First-principles data

HSE06 predicts that an As substitutional on Te in 2H-MoTe<sub>2</sub> (P6<sub>3</sub>/mmc) has a r<sub>min</sub>(As–Mo), charge state q = 0 of 2.50 angstrom and a Δr(As) from the lattice site, q = 0 of 0.15 angstrom.